| compound | space group | theory | result |
|---|---|---|---|
| Sc$_{8}$C$_{4}$O | R-3m, no. 166 | r2SCAN | ε″ (interband, 3 eV) 6.3; ε″ (interband, 5 eV) 7.1 |
| YMgRhIr | F-43m, no. 216 | r2SCAN | ε″ (interband, 3 eV) 8.1; ε″ (interband, 5 eV) 7.4 |
| Ba$_{2}$AuAl | R3m, no. 160 | r2SCAN+rVV10 | ε″ (interband, 3 eV) 3.0; ε″ (interband, 5 eV) 4.6 |
| Ti$_{3}$NbPt$_{12}$ | P4/mmm, no. 123 | r2SCAN | ε″ (interband, 3 eV) 35; ε″ (interband, 5 eV) 7.8 |
| SrNbIr | P4/nmm, no. 129 | r2SCAN | ε″ (interband, 3 eV) 12; ε″ (interband, 5 eV) 8.9 |
| TiRhPdAl | I-4m2, no. 119 | r2SCAN | ε″ (interband, 3 eV) 21; ε″ (interband, 5 eV) 8.6 |
| NiPdPt | Cmcm | r2SCAN | ε″ (interband, 0.5 eV) 94; ε″ (interband, 0.75 eV) 72; ε″ (interband, 1 eV) 57; ε″ (interband, 1.25 eV) 48; ε″ (interband, 1.5 eV) 38; ε″ (interband, 2 eV) 22 |
| TcAl$_{4}$ | Cm, no. 8 | r2SCAN | ε″ (interband, 3 eV) 24; ε″ (interband, 5 eV) 16 |
| LaTi$_{2}$Ni$_{2}$ | I4/mmm, no. 139 | r2SCAN | ε″ (interband, 3 eV) 14; ε″ (interband, 5 eV) 9.3 |
| ZrRhPdAl | F-43m, no. 216 | r2SCAN | ε″ (interband, 3 eV) 16; ε″ (interband, 5 eV) 13 |
| Y$_{3}$Pd$_{3}$Cu | Imm2, no. 44 | r2SCAN | ε″ (interband, 0.5 eV) 67; ε″ (interband, 0.75 eV) 46; ε″ (interband, 1 eV) 34; ε″ (interband, 1.25 eV) 30; ε″ (interband, 1.5 eV) 19; ε″ (interband, 2 eV) 14 |
| LaMg2Pd4Zn | R-3m | r2SCAN | ε″ (interband, 0.5 eV) 91; ε″ (interband, 0.75 eV) 65; ε″ (interband, 1 eV) 44; ε″ (interband, 1.25 eV) 28; ε″ (interband, 1.5 eV) 19; ε″ (interband, 2 eV) 9.6 |